Calculated properties

## Ga$_4$Co$_5$Fe in P4/mmm, +1.6% (100) biaxial strain
PBEsol+DMFT results
largest lasting moment of a d shell in the paramagnet: 2.513 μB
largest instantaneous moment of a d shell: 2.739 μB